vdW-DF-cx gives the (111) surface of L12 Ni3Fe (Pm-3m) (8.2 Å film) a work function of 4.83 eV. r²SCAN gives the (10-10) surface of HfN (P63/mmc) (10.9 Å film) a work function of 3.97 eV. Experiment gives HfN (Fm-3m) a work function of 3.7 eV. GGA-PBEsol predicts that the (100) face of tungsten molybdenum silicide (W2MoSi6) (C2/m, #12) (7.9 Å slab) has a work function of 4.45 eV. GGA-PBE predicts that a (101)-oriented film of intermetallic PdZn (≈9 Å thick, Zn → Mg substitution at the outermost Zn sites) has a work function of 4.11 eV. GGA-PBE gives intermetallic Fe3Co2Pd (100) (Cmmm, #65) (8.0 Å slab) a work function of 4.71 eV. GGA-PBE gives B1 CV (001) (8.3 Å slab) a work function of 4.18 eV. When CV (Fm-3m) is measured, the work function is 3.85 eV (298 K). RPBE predicts that ordered W0.5Mo0.5Ge0.5Si1.5 (010) (Amm2, #38) (6.8 Å slab) has a work function of 4.03 eV. GGA-PBE predicts that the (010) face of tungsten niobium oxide (WNbO4) (Cmmm, #65) (10.6 Å slab) has a work function of 4.75 eV.